Simulation summary

Task: estimate the HSE result for ordered HfTe0.75Se0.25 (C2).
Answer: energy of mixing from HfSe and HfTe in the I41md structure 38.14 meV/atom